OH-terminated amorphous HfO2 (6.7 OH nm⁻²), reaction Hf(NMe2)4 → HfC8H24N4(H)* (in which the surface's O-H bond parts, with what it took from the surface in brackets; Hf(NMe2)4 = tetrakis(dimethylamido)hafnium) at a full inhibitor layer of butyltrihydroxysilane (bound by Si(nBu)(OH)3 + OH* → SiC4H11O3* + H2O; 4.2 per nm²), less one molecule per cell,, 1.19 nm² surface unit cell, gas-phase pressure of 10 Pa
functional: transition-state theory on r2SCAN+rVV10
remark: not checked against measurements; from a constrained structure, not a true saddle; one patch of a glass that a learned potential made; the reference layer relaxed to a lower form; with estimated vibrations
log10(A / s⁻¹) for the reaction from the adsorbed state at 250 °C: 9.9
log10 of the rate constant from the adsorbed state in s⁻¹ at 250 °C: 8.6